DFT results

## amorphous Ga-Zn-O with Ga:Zn = 1:2, Zn atom (bonded to 4 O; 3.50 Å from the defect) at an O vacancy (charge +2; the missing O was bonded to 1 Ga and 3 Zn; nearest metals Zn at 2.1 Å, Ga at 2.3 Å, Zn at 2.5 Å, Zn at 2.7 Å and Zn at 2.9 Å)
LAK on r2SCAN geometries results
remark: such values missed their lab check; a learned potential made the glass; includes a lasting rearrangement of the glass
⁶⁷Zn NQCC (C_Q): 16.9 MHz

## amorphous Ga-Zn-O with Ga:Zn = 1:5, Zn atom (bonded to 4 O; 3.78 Å from the defect) (the higher in coupling of 2 such) at an O vacancy (charge +2; the missing O was bonded to 1 Ga and 2 Zn; nearest metals Zn at 2.0 Å, Zn at 2.7 Å, Ga at 2.7 Å, Zn at 2.8 Å and Zn at 3.0 Å)
HSE06 on r2SCAN geometries results
remark: such values missed their lab check; a learned potential made the glass; includes a lasting rearrangement of the glass
⁶⁷Zn NQCC (C_Q): 16.5 MHz

## amorphous In-Zn-O with In:Zn = 1:2, Zn atom (bonded to 5 O; to 4 O without the defect; 3.85 Å from the defect) at an O vacancy (charge +2; the missing O was bonded to 1 In and 3 Zn; nearest metals Zn at 1.6 Å, Zn at 2.2 Å, Zn at 2.2 Å, In at 3.2 Å and In at 3.3 Å)
HSE06 on r2SCAN geometries results
remark: such values missed their lab check; a learned potential made the glass; includes a lasting rearrangement of the glass
⁶⁷Zn NQCC (C_Q): -23.5 MHz

## amorphous In-Ga-Zn-O (In:Ga:Zn = 2:1:3), Zn atom (bonded to 3 O and 1 H; to 4 O without the defect; 1.73 Å from the defect) at an O vacancy holding one H (charge -1; as H on metal; the missing O was bonded to 1 Ga and 3 Zn; nearest metals Ga at 1.8 Å, Zn at 1.9 Å, Zn at 2.5 Å, Zn at 2.9 Å and Zn at 3.3 Å)
HSE06 on r2SCAN geometries results
remark: such values missed their lab check; a learned potential made the glass; it may ionize in a larger cell; metals trap two of the electrons, and in HSE06 such forms are almost never as stable as charge +1; the sign means little, as η is near 1
⁶⁷Zn NQCC (C_Q): -15.5 MHz